## silicon (100) surface, 2×1 dimer reconstruction, with one hydrogen atom on each dimer atom, reaction Si-H* + SiMe3(NMe2) → Si-NMe2* + SiHMe3 (SiMe3(NMe2) = (dimethylamino)trimethylsilane), surface cell area 1.18 nm²
r2SCAN+rVV10 results
remark: not checked against measurements
reaction energy (from the separated reactants to the adsorbed products): -0.27 eV
reaction energy (from the separated reactants to the separated products): -0.03 eV
desorption energy of the gaseous product: 0.25 eV